Formula, Theory, Remark, "Shortest Hf-N distance (adsorbate Hf, surface N) [angstrom]", Shortest bond from adsorbate Hf to surface Hf [angstrom], "Shortest N-Hf distance (adsorbate N, surface Hf) [angstrom]", Maximum Hf–N bond distance in the adsorbate [angstrom], Maximum C–N bond distance in the adsorbate [angstrom]
Hf(HN(CH3)2)(N(CH3)2)(NH) adsorbed on Hf/N-terminated HfN(100), rev-vdW-DF2, the program warned about an electronic state, 2.12, 3.08, 2.14, 2.42, 1.48